First-principles data

## hydroxylated α-cristobalite SiO₂(101) (single silanols, 4.9 OH/nm²), band of the Mo-O stretch of O bonded to Mo (one mode per cell) at the reacting site after the step O-MoOCl3* + H2O → O-MoOCl2(OH)* + HCl (earlier: MoOCl4 binds at O-H and loses Cl as HCl), in-plane cell area of 1.6 nm²
DFT (PBEsol) results
remark: the product may have lower forms
⟨d⟩ of the stretching bonds: 1.662 angstrom